Simulation summary

## bcc Fe in Im-3m, (001) surface, 8.5 Å film
DFT-r2SCAN results
remark: doubtful: it includes the strain energy of another functional's geometry
surface energy: 2.34 J/m2
lab value: Fe (bcc, Im-3m): mean surface energy 2.1 J/m²

## (100) Au$_3$Pd surface in I4/mmm, #139, 6.1 Å thick layer
DFT-r2SCAN results
remark: doubtful: it includes the strain energy of another functional's geometry
surface energy: 1.20 J/m2

## cerium monosulfide (CeS) in Fm-3m, #225, (110)-oriented surface, 4.0 Å thick layer
DFT-r2SCAN results
surface energy: 1.34 J/m2

## AlH3 in R-3c, (11-20) surface, 11.0 Å film
MACE-MPA-0+D3(BJ) (machine-learned potential) results
surface energy: 0.80 J/m2

## Cs2GeCl6 in Fm-3m, (111) surface, 17.1 Å film
DFT-PBE results
remark: doubtful: it includes the strain energy of another functional's geometry
surface energy: 0.00 J/m2

## lanthanum copper oxyselenide (LaCuOSe) in P4/nmm, #129, (100)-oriented surface, 6.0 Å thick layer
DFT-PBEsol results
surface energy: 0.85 J/m2

## (100) AsCuPY surface in P4/nmm, #129, 5.7 Å thick layer
DFT-PBEsol results
surface energy: 1.53 J/m2

## indium metal (In) in R-3m, #166, (10-11)-oriented surface, 5.8 Å thick layer
r2SCAN+D3(BJ) results
remark: doubtful: it includes the strain energy of another functional's geometry
surface energy: 0.49 J/m2
lab value: In (I4/mmm): mean surface energy 0.63 J/m² (generally measured just below melting point)